First-principles data

At the r2SCAN+rVV10 level, MnBaPF (space group No. 129) shows a formation energy of -2.27 eV atom⁻¹.
According to r2SCAN+rVV10, SrS2O7 (space group Pmn21) has a formation energy of -1.92 eV atom⁻¹.
According to HSE, NbTlTeO$_{6}$ (space group No. 46) has a formation energy of -1.67 eV atom⁻¹.
At the r²SCAN level, V$_{2}$BC (space group No. 63) shows a formation energy of -0.72 eV atom⁻¹.
At the GGA-PBE level, the Sc-Cr-Al compound ScCrAl (space group No. 74) shows a formation energy of -0.21 eV atom⁻¹.
According to r²SCAN, LuNiP (space group P63/mmc) has a formation energy of -1.28 eV atom⁻¹.
According to GGA-PBE, BaReN3 (space group Cmcm) (no spin) has a formation energy of -0.40 eV atom⁻¹.
At the GGA-PBE level, the Li-Rh-Pd compound Li$_{2}$RhPd (space group No. 225) shows a formation energy of -0.15 eV atom⁻¹.
At the r2SCAN+rVV10 level, Cs$_{2}$BaCl$_{4}$ (cesium barium chloride) (space group No. 62) shows a formation energy of -2.55 eV atom⁻¹.
At the r²SCAN level, Ba2BeAs2 (space group Ibam) shows a formation energy of -1.10 eV atom⁻¹.
According to r2SCAN+rVV10, LuTeBr (space group No. 59) has a formation energy of -1.75 eV atom⁻¹.
At the r2SCAN+rVV10 level, PmSmN2 (space group R-3m) shows a formation energy of -1.78 eV atom⁻¹.
At the GGA-PBE level, ErMg (space group Pm-3m) shows a formation energy of -0.07 eV atom⁻¹.
At the r2SCAN+rVV10 level, NaBrF$_{2}$ (space group No. 166) shows a formation energy of -1.80 eV atom⁻¹.
According to r²SCAN, the Mg-Cu-In compound MgCuIn (space group No. 62) has a formation energy of -0.10 eV atom⁻¹.
According to r²SCAN, Lu$_{3}$SeSF$_{5}$ (space group No. 160) has a formation energy of -3.60 eV atom⁻¹.
At the r²SCAN level, NaIr$_{3}$B$_{2}$ (sodium iridium boride) (space group No. 191) shows a formation energy of -0.33 eV atom⁻¹.
At the r2SCAN+U level, FePtO3(OH) (space group P21) shows a formation energy of -1.14 eV atom⁻¹.
According to r²SCAN, K$_{2}$VO$_{6}$As (space group No. 26) has a formation energy of -2.11 eV atom⁻¹.
According to r2SCAN+U, Fe$_{2}$MoO$_{6}$ (iron molybdenum oxide) (space group No. 136) has a formation energy of -1.75 eV atom⁻¹.
At the r2SCAN+D4 level, bismuth oxysulphide (space group No. 148) shows a formation energy of -1.07 eV atom⁻¹.
At the r2SCAN+D4 level, Si3H3OBr7·2H2O (space group P1) shows a formation energy of -0.89 eV atom⁻¹.
At the r²SCAN level, Hg$_{2}$Cs$_{2}$I$_{5}$Br (space group No. 1) (spin polarization neglected) shows a formation energy of -0.98 eV atom⁻¹.
According to GGA-PBE, CeMnO3 (space group Pnma) has a formation energy of -2.56 eV atom⁻¹.
According to r²SCAN, Cs3Li2In3Br12 (space group P-4m2) has a formation energy of -1.47 eV atom⁻¹.
According to r2SCAN+rVV10, TiPO$_{3}$F$_{3}$ (space group No. 2) has a formation energy of -3.06 eV atom⁻¹.
At the HSEsol level, CdK$_{2}$SiS$_{4}$ (space group No. 5) shows a formation energy of -1.07 eV atom⁻¹.
According to r2SCAN+D4, LiAlSi2O6 (space group I-42d) has a formation energy of -3.01 eV atom⁻¹. When LiAlSi2O6 (α-spodumene, C2/c) is measured, the formation enthalpy is -3055 kJ/mol.
At the r2SCAN+U level, Ba2BiNiO6 (space group R-3m) shows a formation energy of -1.94 eV atom⁻¹.
At the GGA-PBE level, MgTaNbO$_{6}$ (magnesium tantalum niobium oxide) (space group No. 143) shows a formation energy of -2.72 eV atom⁻¹.
At the r2SCAN+U level, Ni3IrO6 (space group R3) shows a formation energy of -1.07 eV atom⁻¹.
According to r2SCAN+rVV10, tin(II) bromide iodide (space group No. 62) has a formation energy of -0.69 eV atom⁻¹.